First-principles data

Formula; Space group; Functional; K0 [GPa]
HfLi2Br6; #162; MACE-MPA-0+D3(BJ) (machine-learned potential); 18